{"compound": "(110) B1 scandium monosulfide surface", "system": "3.6 Å thick", "method": "r²SCAN", "remark": "doubtful: it includes the strain energy of another functional's geometry", "specific surface energy [J m-2]": 1.1}
{"compound": "(11-20) ZnMgO2 surface", "space_group": "R-3m, rhombohedral", "system": "4.5 Å thick", "method": "PBEsol", "specific surface energy [J m-2]": 2.1}
{"compound": "rhombohedral CsGeCl3", "space_group": "R3m", "system": "(11-20) surface, 3.9 Å film", "method": "PBE", "specific surface energy [J m-2]": 0.1}
{"compound": "(010) AlIn2PAs2 surface", "space_group": "Cm, monoclinic", "system": "4.1 Å thick", "method": "PBE+D3(BJ)", "remark": "doubtful: it includes the strain energy of another functional's geometry", "specific surface energy [J m-2]": 0.7}
{"compound": "barium pernitride (BaN2)", "space_group": "C2/c, monoclinic", "system": "(010) slab, 6.5 Å thick", "method": "PET-OMAD-S (machine-learned potential)", "specific surface energy [J m-2]": 0.6}
{"compound": "(110) CoTi surface", "space_group": "Pm-3m, cubic", "system": "6.2 Å thick", "method": "PET-OMat-S (machine-learned potential)", "specific surface energy [J m-2]": 1.8}
{"compound": "(111) antifluorite magnesium plumbide surface", "system": "4.0 Å thick", "method": "MACE-MPA-0 (machine-learned potential)", "specific surface energy [J m-2]": 0.5}
{"compound": "(100) Ag2GeS3 surface", "space_group": "Cmc2_1, orthorhombic", "system": "11.7 Å thick", "method": "LDA", "remark": "doubtful: it includes the strain energy of another functional's geometry", "specific surface energy [J m-2]": 0.3}
{"compound": "(001) Sn2Ga2Ni3 surface", "space_group": "C2/m, monoclinic", "system": "9.8 Å thick", "method": "PET-OMat-S (machine-learned potential)", "specific surface energy [J m-2]": 0.8}
{"compound": "NbGe2", "space_group": "P6222", "system": "(0001) surface, 11.4 Å film", "method": "CHGNet 0.3.0 (machine-learned potential)", "specific surface energy [J m-2]": 0.7}
{"compound": "WMoSi4", "space_group": "C2/m", "system": "(100) surface, 7.8 Å film", "method": "PBEsol", "specific surface energy [J m-2]": 2.7}
{"compound": "(100) NiCo2Si6 surface", "space_group": "I4/mmm, tetragonal", "system": "7.6 Å thick", "method": "r2SCAN+rVV10", "remark": "doubtful: it includes the strain energy of another functional's geometry", "specific surface energy [J m-2]": 2.1}
{"compound": "iridium (Ir)", "system": "(110) slab, 16.3 Å thick", "method": "PBEsol", "specific surface energy [J m-2]": 3.3}
{"compound": "HfTiO4", "space_group": "I-4m2", "system": "(100) surface, 7.8 Å film", "method": "PBE", "specific surface energy [J m-2]": 0.6}
{"compound": "(001) AlMoB MAB phase surface", "system": "7.7 Å thick", "method": "PBE", "remark": "doubtful: it includes the strain energy of another functional's geometry", "specific surface energy [J m-2]": 2.8}
{"compound": "ScAlN2", "space_group": "P3m1", "system": "(11-20) surface, 6.7 Å film", "method": "SevenNet-0 (machine-learned potential)", "specific surface energy [J m-2]": 1.2}
{"compound": "ScIn2Cu3O6", "space_group": "C2/m", "system": "(010) surface, 9.8 Å film", "method": "MACE-MPA-0 (machine-learned potential)", "specific surface energy [J m-2]": 0.9}
{"compound": "CoNiSi4", "space_group": "R-3m", "system": "(11-20) surface, 7.5 Å film", "method": "PBEsol", "specific surface energy [J m-2]": 1.8}
{"compound": "(111) Cu3Au-type Ir3Sc surface", "system": "4.5 Å thick", "method": "PET-MAD-S 1.6 (machine-learned potential)", "specific surface energy [J m-2]": 2.2}
{"compound": "(0001) alpha-quartz silicon dioxide surface", "space_group": "P3_221, trigonal", "system": "10.9 Å thick", "method": "SevenNet-l3i5 (machine-learned potential)", "specific surface energy [J m-2]": 2.2, "lab value": "SiO2 (quartz, P3121): mean surface energy = 0.78 J/m² (powder)"}
{"compound": "CoAgAl2", "space_group": "P4/mmm", "system": "(110) surface, 4.1 Å film", "method": "PBE", "specific surface energy [J m-2]": 1.4}
{"compound": "(100) TiNbO4 surface", "space_group": "I-4m2, tetragonal", "system": "7.8 Å thick", "method": "PBEsol", "specific surface energy [J m-2]": 0.7}
{"compound": "(100) AlNiCu surface", "space_group": "I4mm, tetragonal", "system": "7.4 Å thick", "method": "PET-OMat-S (machine-learned potential)", "specific surface energy [J m-2]": 1.9}
{"compound": "W3Mo", "space_group": "Immm", "system": "(010) surface, 6.7 Å film", "method": "EAM (force field)", "specific surface energy [J m-2]": 2.5}